- cotunnite-type SrH2 (Pnma), (001) surface, 14.4 Å film: r²SCAN theoretical energy band gap 3.56 eV
- CaF2-type CoSi2, (111) face, 15.3 Å film: PBEsol average DOS within approximately ±0.2 eV of the Fermi level 0.458 states/eV per atom